We ran GGA-PBEsol on In5NAs2Sb2 (No. 160) and found that its heat of formation is 0.09 eV/atom.
We ran RPA@r²SCAN on Mn3Ni (No. 223) (remark: doubtful: it includes the strain energy of another functional's geometry) and found that its heat of formation is 0.07 eV/atom.
We ran PBEsol+DMFT on Zr2Fe2Ir4CoNi3Ga4 (No. 42) and found that its largest screened d-shell local moment in the paramagnetic phase is 2.349 μB and its highest instantaneous on-site magnetic moment of the d electrons is 2.607 μB.
When HfNiGa (P-62m) (+1.5% biaxial strain in the (0001) plane) is calculated with GGA-PBEsol, the electronic density of states near the Fermi level (within about 0.2 eV) is 0.358 states/eV per atom, the strain energy per atom is 4.778 meV/atom and the direction-averaged in-plane stress σ_ip (positive for tension) is 3.379 GPa.
We ran r²SCAN+D3(BJ) on C6H10O3 (P32) (remark: without LO-TO splitting) and found that its top zone-centre optical mode is 3451 cm-1.
When ZnGa2Po4 (No. 42) is calculated with SOGGA (remark: doubtful: it includes the strain energy of another functional's geometry), the relative energy E_rel (reference: I-4 ordering) is 3.788 meV/atom.
We ran r²SCAN on Li2Sc2SiS6 (No. 9) and found that its volume per atom is 21.7 Å³/atom.
When Mn2CrIr2CuGa2 (No. 115) is calculated with MACE-MPA-0 (machine-learned potential), the C44 is 107.3 GPa, the ν_H is 0.341, the speed of sound (longitudinal, polycrystalline) is 4.705 km s⁻¹, the S-wave velocity of the polycrystalline material is 2.312 km s⁻¹ and the Debye temperature Θ_D from the average sound velocity is 322.2 K.